Simulation summary

C$_{14}$H$_{14}$N$_{12}$O$_6$Zn (space group P-1)
functional: r²SCAN+rVV10
energy offset between the first and second valence bands: 0.13 eV

Ca$_2$LaBiO$_6$ (space group P2$_1$/c)
functional: DFT (r2SCAN)
energy offset between the first and second valence bands: 0.00 eV

K$_3$Pr$_3$ZrS$_8$ (space group R-3m)
functional: r²SCAN+rVV10
energy offset between the first and second valence bands: 0.00 eV

Pr$_2$(CN$_2$)NBr (space group Cmmm)
functional: DFT (r2SCAN)
energy offset between the first and second valence bands: 0.43 eV